Computed values

| Crystal | System | Theory | Scalar surface stress ½ Tr f (positive if tensile) [N/m] |
|---|---|---|---|
| A15 Mo3Al | (111) slab, terminated by half a plane of Al over 3 Mo | r2SCAN meta-GGA | 2.2 |